Simulation summary

* bare (111)-oriented rhodium surface, Se atom (bonded to 2 H, and to Rh of the surface) of intact adsorbed H2Se, surface coverage 1.01 nm⁻²: r2SCAN on r2SCAN+rVV10 geometries (remark: at best metastable, as a reacted form is lower) net Bader charge of the selenium atom in the ground state 0.32 e, Bader charge on core-ionised Se, counting the hole's positive charge 0.17 e, Bader electrons gained by the adsorbate upon core-hole creation (overestimates the charge transfer) 0.74
* 2H-Se2W (P6_3/mmc), chlorine–vacancy defect pair (Cl_Se–V_Se), 2H polytype, at the measured lattice, charge -1, atom: Se with 3 W at 2.53 to 2.60 Å and 1 Cl at 3.20 Å, 3.2 Å from the defect: r2SCAN net Bader charge on Se in the ground state -0.57 e, change in Se Bader charge relative to the perfect crystal -0.03 e